C14H13N3O3S (P21) was studied in r2SCAN+rVV10, where its mean Bader charge (C) equals 0.16 e, its mean Bader charge (H) equals 0.21 e, its mean Bader charge (O) equals -1.34 e, its mean Bader charge (N) equals -1.40 e and its mean Bader charge (S) equals 3.19 e.